Computed values

rev-vdW-DF2//r2SCAN+rVV10 gives N2H4 adsorbed on Si(100)-(2×1), with one NH2 and one H on each dimer, and every NH2 on the same side of the row (coverage 0.85 per nm², intact) (remark: not checked against measurements) an adsorption energy E_ads (negative = exothermic) of -0.47 eV.
rev-vdW-DF2 predicts that CH3I adsorbed on Al/Ir-terminated IrAl(110) (remark: this method missed its lab check) has an E_ads (negative if bound) of -0.92 eV and a formation energy referenced to gas-phase CH4, HI and H2 of -0.26 eV.
HSE06-D3//r2SCAN+rVV10 gives atomic O adsorbate on non-crystalline SiO2 with 4.1 OH per nm² (coverage 0.69 per nm²) (remark: the same calculation in r2SCAN+rVV10 missed its lab check; distant slab atoms move, so it may depend on the cell's size; one small patch, and a learned potential made the glass; the surface is metastable, as it has a lower form; a bond of the surface opens) an adsorption energy E_ads (negative = exothermic) of -1.67 eV and an adsorption energy with respect to 1/2 O2(g) of 1.04 eV.
rev-vdW-DF2//r2SCAN+rVV10 predicts that NH2 adsorbed on GaN(0001), with NH2 on three in four of the top Ga atoms and NH3 on the rest (coverage 0.95 per nm², intact) (remark: not checked against measurements; the slab has an unscreened polarization field) has an adsorption energy E_ads (negative = exothermic) of -0.30 eV.